r2SCAN gives Sn on In's site next to a vacancy of O in bixbyite In2O3 (Ia-3) (on the In site with 6 O neighbours at a mean 2.19 Å, net spin 0 μB at charge +3 and 1 μB at charge +2) (remark: one charge is never the lowest (negative U); the pair isn't bound at some charges; such values missed their lab check) a Franck–Condon shift d_FC in charge state +3, from the geometry of charge state +2 of 0.48 eV, a Huang-Rhys parameter for charge state +3, from the relaxed geometry of charge state +2 of 13, an effective mode energy in charge state +3, one-dimensional +3/+2 configuration coordinate of 25 meV and an effective mode energy in charge state +2, one-dimensional +3/+2 configuration coordinate of 16 meV.

HSE06 on r2SCAN+rVV10 geometries predicts that cubic rocksalt (B1) ZnO with lithium and boron substituting 4.17% and 4.17% of the cations, respectively (σ = 0, single SQS configuration, Zn44Li2B2O48) (remark: this method missed its lab check) has a calculated electronic band gap (counting any defect levels) of 2.90 eV.

r2SCAN+rVV10 predicts that the band of the symmetric Hf-Cl stretch of Cl bonded to Hf (one mode per cell) at the reacting site after the step HfCl4 → HfCl3* + Cl* on Co(0001) with no preadsorbed species (0.8 nm² per periodic cell) (remark: the product may have lower forms) has an average interatomic distance in the bonds that stretch of 2.359 Å and a longitudinal Cartesian force constant between the bonded atoms of 11.7 eV/Å².

RPBE//rev-vdW-DF2 predicts that the reaction Al(acac)(CH3)* → Al(CH3)* + acac* on Al/Cu-terminated θ-CuAl2(101) (acac: acetylacetonate) (remark: this method puts whole depositions too far uphill) has a reaction energy relative to isolated adsorbed species, without coadsorbate interactions of 0.19 eV.

HISS gives Zn at the Si position in 3C-SiC (F-43m, No. 216) (net magnetization 2 μB (q = 0), 1 μB (q = -1)) a ΔQ (0/-1) of 1.16 amu^½ Å and a largest atomic displacement between the 0 and -1 charge states of 0.11 Å.

LC-ωPBE gives a Si dangling bond with mixed back-bonding (two O, one Si) near SiO2-covered Si(111) (1.4 Å into the amorphous SiO2 from interface 1, total charge 0, reaction: Si• + HCl → Si-Cl + H) (remark: one path at one site in one model; an end point may not be fully relaxed; not checked against measurements) an asymptotic reaction energy (separated reactants to separated products) of -0.10 eV.

transition-state theory on r2SCAN+rVV10 gives the reaction SiH3* → SiH2* + H* (decomposition of an adsorbed fragment; the group's H moves to a surface Ga atom that is two bonds from its site, and its Si atom bonds to a surface As atom that is three or more bonds from its site) at two bonded surface atoms (Ga-SiH3 and As-H) on otherwise clean (110)-oriented GaAs surface (in-plane supercell area 1.35 nm²) (remark: this method missed its lab check on barriers) a log₁₀ of the first-order rate constant for barrier crossing at 400 °C, in s⁻¹ of 4.3, a log₁₀ of the first-order rate constant for barrier crossing at 550 °C, in s⁻¹ of 5.7 and a log₁₀ of the first-order rate constant for barrier crossing at 700 °C, in s⁻¹ of 6.6.

PBEsol gives the band of the antisymmetric C-H stretch of CH3 bonded to C (2 modes per cell) at the reacting site after the step O-H* + SiMe3(OEt) → O-SiMe2(OEt)* + CH4 on amorphous SiO2 surface carrying 4.1 × 10¹⁴ OH/cm² (1.5 nm² per periodic cell) (remark: not checked against measurements; one small patch, and a learned potential made the glass; the product may have lower forms) an infrared intensity per cell for polarization perpendicular to the surface of 8.7 km/mol.